crystal & symmetry & case & method & remark & result \\
\hline
titanium cobalt silicide TiCoSi & P31m & rhodium-for-silicon substitution (next to 6 Co and 3 Ti), substituted fraction x = 1/9 & DFT-r2SCAN & - & lattice parameter along the a axis 5.959 Å; unit cell dimension c 3.766 Å; mean dopant-site bond length (CN = 9) 2.462 Å; volume change per atom 1.267 % \\
Hf2GaC & R-3m & (11-20) surface, 6.5 Å film & DFT-r2SCAN & - & specific surface energy 2.51 J/m² \\
LaRh$_6$Sn$_4$ intermetallic & P$\bar{6}$m2 & antimony-for-tin substitution (9-fold site), substituted fraction x = 1/12 & DFT-r2SCAN & - & ΔE$_{sub}$ -0.41 eV \\
manganese tin selenide MnSnSe$_4$ & C2/m & nanosheet, 1-layer & DFT-HSE06 & - & largest atomic spin magnetic moment 3.749 Bohr magnetons \\
HfZr$_3$Zn$_8$ intermetallic & P3m1 & neutral zirconium vacancy (next to 1 Hf, 12 Zn and 3 Zr), relative to the pure elements, supercell of 36 atoms & optB88-vdW & doubtful: it includes the strain energy of another functional's geometry & formation enthalpy 1.43 eV \\
francium vanadium telluride FrVTe$_2$ & C2/c & (001) surface, 5.6 Å thick & DFT-HSE06 & - & theoretical VBM–CBM gap 1.31 eV \\
Ni$_2$SiO$_4$ & Fd$\bar{3}$m & niobium-for-nickel substitution, substituted fraction x = 1/8 & DFT-r2SCAN & - & lattice parameter along the a axis 8.137 Å; mean dopant-site bond length (CN = 6) 2.096 Å; volume change per atom 3.569 % \\
GaSI & Pmn2$_1$ & - & r²SCAN+D3(BJ) & - & atomic volume 29.5 Å³/atom \\